Simulation summary

| Crystal | Symmetry | Theory | Remark | Speed of sound (shear waves, polycrystal) [km/s] | Elastic-constant Debye temperature T_D [K] |
|---|---|---|---|---|---|
| potassium rubidium tungsten chloride KRbWCl6 | F-43m | DFT (PBEsol) | - | 1.472 | 165.2 |
| ordered Na2Se2.5S0.5 | Cm | PET-OMat-S+D3(BJ) (machine-learned potential) | - | 1.756 | 205.3 |
| osmium ruthenium phosphide OsRuP4 | P21/c | PET-OMat-S (machine-learned potential) | - | 4.110 | 551.1 |
| ordered Si1.5Ge0.5COS | P1 | MACE-MPA-0 (machine-learned potential) | - | 3.578 | 460.0 |
| Pd-Cd-Hg-Al compound PdCdHgAl | Pm | MACE-MPA-0 (machine-learned potential) | - | 1.309 | 162.6 |
| Cs3P2Br7Cl2 | Cm | SevenNet-0 (machine-learned potential) | - | 0.906 | 90.50 |
| ordered Hf3Sn0.5Si0.5O8 | C2/m | SevenNet-0 (machine-learned potential) | - | 3.322 | 481.3 |
| ordered Sn0.25Si1.25Ge0.5C | Pm | PET-MAD-S 1.6 (machine-learned potential) | - | 4.061 | 543.7 |
| ordered CoSi0.25Ge0.75 | R3 | SevenNet-l3i5+D3(BJ) (machine-learned potential) | - | 2.827 | 417.0 |
| Ag-Cu-Au-In compound Ag3Cu2AuIn2 | Pmm2 | PET-OMat-S (machine-learned potential) | - | 1.243 | 159.7 |
| ordered InAl0.5Ga0.5O3 | R3 | DFT (PBE) | - | 3.494 | 519.6 |
| Eu3Zn6AsP5 | P31m | MACE-MPA-0 (machine-learned potential) | - | 2.453 | 298.4 |
| ordered Cs0.5Rb1.5Se3 | Cm | MACE-MPA-0 (machine-learned potential) | doubtful: it relaxed to a cell whose proportions differ from the given one's by over 8% | 1.295 | 128.4 |
| Cd3ZnTe3Se | Amm2 | Stillinger-Weber (force field) | - | 1.956 | 207.2 |
| PbSiGe6 | Amm2 | GFN1-xTB (tight binding) | - | 2.216 | 248.7 |
| InScGaAlO6 | Cm | MACE-MPA-0 (machine-learned potential) | - | 3.683 | 532.2 |